formula; method; minimum interfacial distance [angstrom]; interface dipole barrier [eV]
P-3m1 Sc2C(0001) on R-3c Ga2O3(0001); r2SCAN+rVV10; 2.46; 1.73
zinc-blende BN (110) with a monoclinic MoO2 (10-1) overlayer; r2SCAN+rVV10; 1.46; -0.13
rhombohedral ZnGeO3 (0001) with a TiSi2 (010) (Fddd) overlayer; r2SCAN+rVV10; 1.92; 1.20
P63/mmc Pr(0001) on Pnma SnS(100); r2SCAN+rVV10; 2.84; -0.25